{"formula": "NbMoSi4", "sg": "C2/m, No. 12", "xc": "r2SCAN", "bulk resistivity at room temperature [micro-ohm cm]": 18}
{"formula": "MgHg2BeZn2S6", "sg": "Cm", "xc": "PBEsol", "remark": "doubtful", "average electronic part of the relative permittivity": 6.592, "mean long-wavelength refractive index": 2.567}